DFT results

1. amorphous HfO2 with 6.7 × 10¹⁴ F atoms/cm², reaction F* + HfCl4 → Cl* + HfFCl3, 1.19 nm² cell: r2SCAN+rVV10 (remark: not checked against measurements; one patch of a glass that a learned potential made; the slab has a lower form) reaction energy to the adsorbed products, relative to the separated reactants -1.79 eV, reaction energy to the fully separated products, referenced to the separated reactants 0.05 eV, product desorption energy 1.84 eV